Computed values

At the r²SCAN level, CCoGaMn2 in P4/mmm, tetragonal shows a magnetisation μ_0M of 1.47 T and an electron spin polarisation at ε_F of -27 %. At the r²SCAN level, GaLa6Sn2 in P-62m, hexagonal shows a magnetisation μ_0M of 0.19 T and an electron spin polarisation at ε_F of 98 %. At the r²SCAN level, GeMn2Ni5 in Pbam, orthorhombic shows a magnetisation μ_0M of 1.29 T and an electron spin polarisation at ε_F of 0.0 %. At the r²SCAN+rVV10 level, FeNa2S4Sn in I-4, tetragonal shows a magnetisation μ_0M of 0.24 T. At the r²SCAN+rVV10 level, PbPu3Rb3Se8 in R-3m, rhombohedral shows a magnetisation μ_0M of 0.31 T and an electron spin polarisation at ε_F of 100 %. According to r²SCAN, EuSbO4 in P21/c has a magnetisation μ_0M of 0.90 T. According to r²SCAN+rVV10, Br6CsLi2Pu in R3, rhombohedral has a magnetisation μ_0M of 0.19 T. According to r²SCAN+U, Cu3GaO14V4 in P1, triclinic has a magnetisation μ_0M of 0.081 T and an electron spin polarisation at ε_F of -100 %. At the r²SCAN level, CuF4Zn in I-4, tetragonal shows a magnetisation μ_0M of 0.13 T. At the r²SCAN level, GdO6Pa2 in Immm, orthorhombic shows a magnetisation μ_0M of 0.58 T and an electron spin polarisation at ε_F of -95 %. According to r²SCAN, CaLa2Ni8Pt in R-3m, rhombohedral has a magnetisation μ_0M of 0.12 T and an electron spin polarisation at ε_F of -51 %. At the r²SCAN+U level, Ba2NiNbO6 in Fm-3m shows a magnetisation μ_0M of 0.089 T and an electron spin polarisation at ε_F of 100 %.